We ran r2SCAN meta-GGA on La₄Se₃O₄ (space group Amm2, no. 38) (-0.8% biaxial strain in the (010) plane) and found that its longest distance from O to its first shell of neighbours is 2.434 Å and its strain normal to the (010) plane is 0.505 %.
When ZnMgO₂ (space group Cmmm, no. 65) (-0.75% biaxial strain in the (001) plane) is calculated with r2SCAN meta-GGA, the longest distance from O to its first shell of neighbours is 2.007 Å and the strain normal to the (001) plane is 0.755 %.
We ran r2SCAN meta-GGA on yttrium orthoniobate (space group P2/c, no. 13) (at 7.5 GPa) and found that its longest distance from O to its first shell of neighbours is 1.943 Å and its change in volume is -4.238 %.
We ran r2SCAN meta-GGA on ferroelectric orthorhombic hafnium(IV) oxide (-3% uniaxial strain along [001]) and found that its longest distance from O to its first shell of neighbours is 2.210 Å and its mean transverse strain is 0.656 %.
We ran r2SCAN meta-GGA on Ba2CuO3 (space group Immm) (-0.75% biaxial strain in the (001) plane) and found that its longest distance from O to its first shell of neighbours is 2.043 Å and its strain normal to the (001) plane is 0.593 %.
When MnAgO₂ (space group C2/m, no. 12) (-2% biaxial strain in the (100) plane) is calculated with r2SCAN meta-GGA (remark: not the ground state), the longest distance from O to its first shell of neighbours is 2.276 Å.
When silicon(IV) oxide (space group C2, no. 5) (+1.5% uniaxial strain along [100]) is calculated with r2SCAN meta-GGA, the longest distance from O to its first shell of neighbours is 1.635 Å and the mean transverse strain is -0.526 %.
When AlWO₄ (space group C2/m, no. 12) (+1% biaxial strain in the (001) plane) is calculated with HSE06 hybrid DFT, the longest distance from O to its first shell of neighbours is 2.030 Å and the strain normal to the (001) plane is -0.959 %.
We ran r2SCAN meta-GGA on Si2N2O (space group Cmc21) (-0.5% uniaxial strain along [001]) and found that its longest distance from O to its first shell of neighbours is 1.625 Å and its mean transverse strain is 0.056 %.
When distrontium stannate (space group Cmce, no. 64) (-2% biaxial strain in the (100) plane) is calculated with HSE06 hybrid DFT, the longest distance from O to its first shell of neighbours is 2.045 Å and the strain normal to the (100) plane is 1.643 %.
When dilithium oxide (space group Pnma, no. 62) (+0.5% uniaxial strain along [010]) is calculated with r2SCAN meta-GGA, the longest distance from O to its first shell of neighbours is 2.077 Å and the mean transverse strain is -0.064 %.
When Zr₄YO₉ (space group P1, no. 1) is calculated with r2SCAN meta-GGA, the longest distance from O to its first shell of neighbours is 2.726 Å.
When beta-Ga2O3 (space group C2/m) (+1% biaxial strain in the (001) plane) is calculated with r2SCAN meta-GGA, the longest distance from O to its first shell of neighbours is 2.090 Å and the strain normal to the (001) plane is -0.601 %.
We ran r2SCAN meta-GGA on BiLa₃Sc₄O₁₂ (space group P1, no. 1) and found that its longest distance from O to its first shell of neighbours is 2.462 Å.
When CsO (space group Cmce) is calculated with r2SCAN meta-GGA, the longest distance from O to its first shell of neighbours is 1.494 Å.
We ran r2SCAN meta-GGA on TiGeO₄ (space group Cmmm, no. 65) (-0.75% uniaxial strain along [001]) and found that its longest distance from O to its first shell of neighbours is 1.994 Å and its mean transverse strain is 0.242 %.
We ran DFT (PBEsol) on strontium dioxide (space group C2/c, no. 15) (at 10 GPa) and found that its longest distance from O to its first shell of neighbours is 1.473 Å and its change in volume is -15.78 %.
We ran r2SCAN meta-GGA on gallium(II) oxide (space group Immm, no. 71) and found that its longest distance from O to its first shell of neighbours is 2.081 Å.
When aluminum orthoniobate (space group P2/c, no. 13) (+2% biaxial strain in the (100) plane) is calculated with r2SCAN meta-GGA, the longest distance from O to its first shell of neighbours is 2.154 Å and the strain normal to the (100) plane is -1.844 %.
When Ba₃SiO (space group Imma, no. 74) (at 1.5 GPa) is calculated with r2SCAN meta-GGA, the longest distance from O to its first shell of neighbours is 2.723 Å and the change in volume is -3.350 %.
We ran r²SCAN+rVV10 on tritin tetraoxide (space group P2₁/c, no. 14) (-1% uniaxial strain along [001]) and found that its longest distance from O to its first shell of neighbours is 2.107 Å and its mean transverse strain is 0.469 %.
When ScSbO₄ (space group Cmmm, no. 65) is calculated with r2SCAN meta-GGA, the longest distance from O to its first shell of neighbours is 2.157 Å.
When MoWO₄ (space group Cmmm, no. 65) (-1.5% uniaxial strain along [001]) is calculated with r2SCAN meta-GGA, the longest distance from O to its first shell of neighbours is 2.045 Å and the mean transverse strain is 0.313 %.
When MnPd2PtO6 (space group Cmmm) (+1.5% biaxial strain in the (001) plane) is calculated with r2SCAN meta-GGA, the longest distance from O to its first shell of neighbours is 2.119 Å and the strain normal to the (001) plane is -2.135 %.